Calculated properties

| crystal | symmetry | case | theory | remark | formation energy [eV] |
|---|---|---|---|---|---|
| Sr3SeTe2 | P-6m2 | neutral Sr vacancy (next to 6 Te), 24-atom cell, from the pure elements | PET-OMat-S+D3(BJ) (machine-learned potential) | - | 5.56 |
| Ti3InN4 (titanium indium nitride) | No. 221 | neutral Ti-on-In antisite (Ti_{In}), 32-atom supercell, referenced to the pure elements | DFT-PBE | doubtful: it includes the strain energy of another functional's geometry | -6.61 |